formula	space group	method	optical dielectric constant	lattice contribution to the static dielectric constant	refractive index	birefringence	reflectance R (hν < Eg)	electronic polarizability [Å³ per formula unit]
Cs2 Te2	Pbam	r2SCAN and r2SCAN+rVV10	5.03	2.94	2.24	0.405	0.147	24.0